First-principles data

r²SCAN run on P impurity at the Σ9 (114)[1-10] symmetric tilt grain boundary in face-centered cubic Ir, Ir-site substitution at the site of greatest compression, GB area per solute 1.25 nm² (remark: this method missed its lab check) finished: energy of the segregated solute minus that of the solute on a substitutional site in bulk Ir = -0.69 eV